Simulation summary

With MS-B86bl, we obtain for a neutral S vacancy in Al2SSe2 [Imm2] (45-atom cell) a calculated widest DOS gap near the Fermi level EF of 2.712 eV and a calculated electronic gap between occupied and empty levels of 2.712 eV. With r2SCAN+D3(BJ)-ATM, we obtain for the Al_{Zn} defect in ZnRh2Y2 [Immm, orthorhombic] (16.7% Al-doped) a density of electronic states g(E) within roughly 0.4 eV on either side of the Fermi level of 0.487 states/eV per atom.